r2SCAN+rVV10 gives Ba4AlSe5 [P-1] a computed smallest valence-to-conduction band separation at the same k-point of 1.59 eV.
r2SCAN+rVV10 gives TlGeTeO6 [P312] a shear modulus of 40 GPa and a Young's modulus E of 106 GPa.
r2SCAN+rVV10 gives InGeAsS [P63mc] an incompressibility of 33 GPa.
PBEsol gives Zr4Ni7Si8 [P-42m] a computed VBM–CBM gap of 0.00 eV.
r2SCAN predicts that a BaIr2P2(110) slab [C2/c] has a γ_surf of 0.84 J m-2.
r2SCAN gives Si2O3Se [Ima2] an average volume per atom of 19.0 Å³/atom.
r2SCAN predicts that ZnMoN2 [P63mc] has an average volume per atom of 10.5 Å³/atom.
HSE06 gives PbGeO4 [I41/a] a computed smallest valence-to-conduction band separation at the same k-point of 1.17 eV and a bandgap calculated with spin–orbit coupling (SOC) of 1.19 eV.